Computed values

HSE predicts that bismuth incorporated on the manganese sublattice (Bi_Mn) in MnCuTlSe₂ (space group I-4m2) (1 in 5) (remark: not the ground state) has a substitution energy of 2.83 eV.
WC gives Al₃GaLa(100) (space group I4mm) (6.4 Å film) (remark: doubtful: it includes the strain energy of another functional's geometry) a surface energy of 1.05 J/m².
GGA-PBEsol predicts that SnInCu₂ (space group Pmc2₁) has a bulk modulus of 90 GPa.
r²SCAN predicts that a neutral palladium antisite on the zinc site (Pd_Zn) in ordered Mg₀.₅Zn₀.₅Pd (space group I4/mmm) (32-atom cell) has a density of states within about 0.4 eV of the Fermi level of 0.236 states/eV per atom.
r2SCAN+SOC predicts that Y₈C₃N (space group R-3m) has a density of states within about 0.4 eV of the Fermi level of 0.686 states/eV per atom.
rVV10 gives a neutral sulfur vacancy defect (v_S) (site 4 of 4) in TaZrHf₂S₈ (space group P2/m) (24-atom cell) a density of states within about 0.4 eV of the Fermi level of 0.309 states/eV per atom.
r²SCAN predicts that the (100) surface of Hf2Ga2Al (space group Fdd2) (9.3 Å film) has a surface energy of 1.77 J/m².
GGA-PBEsol gives a neutral iron antisite on the gallium site (Fe_Ga) (next to 4 Fe, 9 Ga and 1 Sc) in Ga₇Fe₅Sc (space group Imm2) (26-atom cell, from the pure elements) (remark: doubtful: it relaxed to a cell whose proportions differ from the given one's by over 8%) a formation energy of 0.74 eV.
DFT-LDA predicts that AlAgSr₂(010) (space group P2₁/m) (9.3 Å film) has a surface energy of 0.86 J/m².
r2SCAN+rVV10 predicts that a sheet of MnS₆F₂ (space group C2/m) (1 layer) (remark: not the ground state) has a cleavage energy of 0.41 J/m².
HSE gives CuPdCa₃(010) (space group P2₁/m) (8.3 Å film) a computed band gap of 0.00 eV.
GGA-PBEsol gives In₂STe₂ (space group Imm2) a computed smallest direct gap of 0.886 eV.
EAM (force field) gives Al₄NiCo₂(11-20) (space group R3m) (6.8 Å film) a surface energy of 2.13 J/m².
HSE gives Li₅NBr₂(010) (space group Immm) (14.9 Å film) an electron affinity of 1.54 eV.
MEAM (force field) predicts that the (11-20) surface of Pt3Cu (space group R-3m) (6.8 Å film) has a surface energy of 1.99 J/m².
vdW-DF3-opt1 predicts that TaAgN₂ (space group I-42d) has an electron effective mass of 0.42 electron masses.
HSE predicts that a (010) film of Ag₃PtMg₂O₆ (about 14 Å thick ({11-20} on the underlying hexagonal axes), with Ca for the outermost Mg) has a computed band gap of 0.00 eV.
r2SCAN+D3(BJ) predicts that a neutral Zr vacancy in HfZrSe3Te (space group P-3m1) (36-atom cell, from the pure elements) (remark: doubtful) has a formation energy of 5.31 eV.
r2SCAN+D3(BJ) predicts that W₄NbS₅Se₅ (space group Cm) has a formation energy of -0.87 eV per atom.
PET-MAD-S 1.6 (machine-learned potential) predicts that Rh₂Ru(11-20) (space group P-3m1) (4.0 Å film) has a surface energy of 2.68 J/m².
N12-SX predicts that a neutral molybdenum vacancy defect (v_Mo) in Mo₂LaRbO₈ (space group P4/nnc) (24-atom cell) has a computed widest gap near the Fermi level of 2.125 eV, a computed gap between filled and empty levels of 2.125 eV, a net spin moment of the cell of 2 μB and a largest spin moment on one atom of 0.412 μB.
SevenNet-0 (machine-learned potential) gives arsenic incorporated on the iridium sublattice (As_Ir) in A15 IrV₃ (space group Pm-3n) (1 in 8) a substitution energy of 0.54 eV.
GGA-PBEsol gives Mo₂W₄Nb₃Ta₃ (space group I4/mmm) a density of states within about 0.4 eV of the Fermi level of 0.720 states/eV per atom and an energy of mixing from Ta3W2Mo and Nb3W2Mo in the P4/mmm structure of 0.094 meV/atom.
r²SCAN predicts that a neutral aluminum vacancy defect (v_Al) in C15 ytterbium dialuminide (24-atom cell) (remark: doubtful: the average over energy may be far from the value at the Fermi level itself, and can even change the other way) has a density of states within about 0.4 eV of the Fermi level of 3.145 states/eV per atom.
DFT-LDA gives Sn₂GeBr₆ (space group P-31m) an electron effective mass of 0.33 electron masses.
GGA-PBEsol predicts that copper metavanadate (space group P-1) has a volume of 12.7 Å³ per atom.
r²SCAN predicts that Al₆NiTa (space group C2) has a density of 5.597 g/cm³, a mean distance to the nearest neighbour of 2.638 Å, a lattice constant a of 8.879 Å, a lattice constant b of 11.79 Å, a lattice constant c of 7.531 Å and a β of the conventional cell of 115.0 °.
GGA-PBEsol gives a neutral He interstitial in Y3Si2 (space group P4/mbm) (30-atom cell) a density of states within about 0.4 eV of the Fermi level of 0.834 states/eV per atom.
r²SCAN gives InAlCu₄S₆ (space group Cm) a density of states within about 0.4 eV of the Fermi level of 0.523 states/eV per atom and an energy of mixing from Cu2AlS3 and Cu2InS3 in the Imm2 structure of 4.604 meV/atom.
N12 predicts that FeBa₂O₂F₂ (space group I4/mmm) has a magnetic moment of 0.48 μB per atom.
GGA-PBEsol predicts that Rh₅Mg₄Ge(110) (space group P4/mmm) (4.3 Å film) has a surface energy of 1.62 J/m².
HSE predicts that cadmium incorporated on the gallium sublattice (Cd_Ga) (2-fold site) in Ga₄NiSc (space group P2₁/m) (1 in 16) has a density of states within about 0.4 eV of the Fermi level of 0.241 states/eV per atom.